DFT results

According to LAK on r²SCAN geometries, a Zn atom (bonded to 4 O; 3.53 Å from the defect) at interstitial H (charge -1; as H on metal; nearest metals In at 1.8 Å, Ga at 1.9 Å, In at 2.8 Å, In at 3.0 Å and In at 3.2 Å) in amorphous phase of In-Ga-Zn-O with 3:1:1 cation stoichiometry (remark: such values missed their lab check; a learned potential made the glass; usually not the lowest form at this charge) has a ⁶⁷Zn quadrupolar coupling constant C_Q of 37.5 MHz. At the r²SCAN-D4//ωB97X-D3(BJ) level, the gas-phase ion-pair formation e⁻ + Mo(NtBu)2F2 → Mo(NtBu)F2⁻ + NtBu⁺ (rearranged) + e⁻ (remark: not checked against measurements) shows a thermodynamic energy threshold E_thr at 0 K of 9.42 eV. According to r²SCAN+rVV10, the (111) facet of polar orthorhombic HfO2 (space group Pca21) (polar axis c, with water at a chemical potential of -1.0 eV from a free molecule's energy at 0 K, lowest termination found, mean of both sides, with H⁺ taken off on the polarization's positive face and H⁺ added on its negative one) (remark: this method missed its lab check) has a surface energy of 1.13 J/m². According to hybrid DFT (HSE06), the Cl_O–H_i center in alpha-aluminium oxide (charge +1, spin 1/2, about C1 symmetry, nucleus: O with 4 Al at 1.86 to 2.00 Å and 1 H at 2.04 Å, 2.04 Å from the atom with the most spin, mean of 2 alike) (remark: this charge is never the stable one) has a smallest-magnitude principal value of the ¹⁷O hyperfine tensor of -31.0 MHz, a ¹⁷O HFC principal value A_ii (second largest in magnitude) of -31.1 MHz, an oxygen-17 hyperfine interaction tensor eigenvalue farthest from zero of -61.8 MHz and a core-polarisation term of the isotropic ¹⁷O HFCC of 7.65 MHz. According to ωB97M-V/SMD//B3LYP-D4, the aqueous cleavage of the Ge-H bond of GeH(GeH3)2-H (a cluster model of germanium) by HF2⁻ (6 further explicit waters, etchant at 1 mol/L, direct path with no adduct) (remark: this method missed its lab check) has an electronic energy of the entrance-channel complex relative to the separated-reactant asymptote of -18.1 kJ/mol, an electronic energy of the transition state relative to the separated reactants (Ge-F forms, Ge-H breaks and H transfer) of 91.8 kJ/mol and an electronic energy of the post-reaction complex with respect to the separated reactants of -6.6 kJ/mol. At the DFT (r2SCAN) level, a substitutional nitrogen impurity (N_O) in amorphous InGaZnO4 (where the host O had bonds of 1.91 Å to Ga and 2.14, 2.26 and 2.33 Å to In, Fermi level at the bottom of the conduction band, with respect to 1/2 N2 and 1/2 O2) (remark: a learned potential made the glass; not checked against measurements, and a related check on crystals missed; one site in one model) shows a formation energy at charge -1 of 4.28 eV. At the PBE0-D3(BJ) on r²SCAN+rVV10 geometries level, the reaction Si-F + HF → Si-F + HF of one molecule with one Si-F bond in fluorosilicate glass (SiOF) with 7% F (modelled as Si36F8O68) (at one 1.58 Å bond picked for a low transition state, with the attacked Si bonded to F at 1.58, O at 1.60, O at 1.61 and O at 1.61 Å, and the leaving F to Si at 1.58 Å, the 2nd of 2 such) (remark: the same calculation in r2SCAN+rVV10 missed its lab check on reaction energies; the glass is a bond-switching model; an exchange, so it measures only a rearrangement of the glass) shows an energy of reaction (referenced to the free gas and pristine glass, with the byproduct desorbed to the gas phase, negative when favorable) of 0.00 eV. At the r²SCAN+rVV10 level, terbium-doped ZrO2, monoclinic P21/c polymorph, 6.25% cation-site substitution, 1.56% of O sites vacant as compensation (fully relaxed, single Zr30Tb2O63 SQS) shows a direction-averaged clamped-strain static permittivity of 19.4, a lowest principal static dielectric constant at constant strain of 16.3, an intermediate principal static dielectric constant at constant strain of 20.1 and a maximum principal value of the clamped static dielectric tensor (constant strain) of 21.8. At the r²SCAN-D4//ωB97X-D3(BJ) level, the electron-attachment-induced fragmentation of vapor-phase AlCl3 into AlCl2⁻ and neutral Cl (remark: not checked against measurements) shows a thermodynamic energy threshold E_thr at 0 K of 2.77 eV. According to r²SCAN + T-matrix and Boltzmann transport, a Sc_Zn center in wurtzite zinc(II) oxide (charge state +1, free-carrier scattering neglected, defect concentration 1 × 10²⁰ cm⁻³, directionally averaged) (remark: this method missed its lab check on dopants that give free carriers; the defect's scattering is probably a little low) has a LTC at room temperature with the defect modelled solely by changes in interatomic force constants of 41.3 W m⁻¹ K⁻¹. According to r²SCAN+rVV10, one Zr atom on suspended single-layer 1H-MoS2 with one O substituting for S on the upper side (initial adsorption site, atom arriving from below) has a Bader charge on the Zr atom of 1.37 e, a Hirshfeld spin population of Zr, N↑ − N↓ of 1.68 Bohr magnetons, a total magnetisation of 4 Bohr magnetons, a closest Zr–S distance of 2.42 Å and a closest Zr–Mo distance of 3.13 Å. At the PBE0-D3(BJ)//ωB97X-D3(BJ) level, the reactant complex of the gas-phase protolysis Ir(MeCp)(cod) + CH3OH → Ir(CH3O)(cod) + MeCpH (singlet; MeCpH: 1-methylcyclopentadiene, cod: 1,5-cyclooctadiene) (remark: not checked against measurements) shows an enthalpy change from the free reactants at 298 K of -28.3 kJ/mol.